Simulation summary

PBEsol predicts that cobalt replacing nickel in NiAs-type NiTe (#194) (1-in-16 doping, with +0.5% equibiaxial strain parallel to (0001)) has a density of states within about 0.4 eV of the Fermi level of 0.643 states/eV per atom.

PBE gives a neutral C interstitial in Nb3S4 (P63/m) (28-atom cell) a density of states within about 0.4 eV of the Fermi level of 0.314 states/eV per atom.

r2SCAN predicts that KLaFeTaO6 (#99) (remark: not the ground state) has a density of states within about 0.4 eV of the Fermi level of 0.102 states/eV per atom, a spin polarisation near the Fermi level of -30.41 % and a largest spin moment on one atom of 3.789 μB.

PBEsol gives Li3Ga2 (#166) a density of states within about 0.4 eV of the Fermi level of 0.179 states/eV per atom.

PBE gives a neutral F interstitial in SnGe2 (P3m1) (24-atom cell) a density of states within about 0.4 eV of the Fermi level of 0.137 states/eV per atom.

In the lab, Fe2O3 (α, corundum, R-3c) shows an ordered moment of 5 μB (for Fe). PBEsol gives Fe2O3 (#167) a density of states within about 0.4 eV of the Fermi level of 0.743 states/eV per atom, a spin polarisation near the Fermi level of -78.68 % and a largest spin moment on one atom of 0.854 μB.

PBEsol predicts that In substituting for Al in GaAlNAs (R3m) (1 in 7) has a density of states within about 0.4 eV of the Fermi level of 0.173 states/eV per atom.

LDA predicts that a neutral carbon vacancy (next to 6 Hf) in Hf3TiC4 (#166) (32-site supercell) has a density of states within about 0.4 eV of the Fermi level of 0.191 states/eV per atom.

r2SCAN predicts that a neutral As vacancy (next to 4 Sc and 2 Th) in ThSc3As4 (Pm-3m) (32-atom cell) has a density of states within about 0.4 eV of the Fermi level of 0.350 states/eV per atom.

PBEsol predicts that Sr4Bi3 (#220) (remark: doubtful) has a density of states within about 0.4 eV of the Fermi level of 0.505 states/eV per atom.

SCAN gives niobium replacing tantalum in hexagonal TaB2 (25% Nb doping) a density of states within about 0.4 eV of the Fermi level of 0.311 states/eV per atom.

revPBE predicts that carbon replacing nitrogen in Al2NP (#166) (25% C doping) has a density of states within about 0.4 eV of the Fermi level of 0.180 states/eV per atom.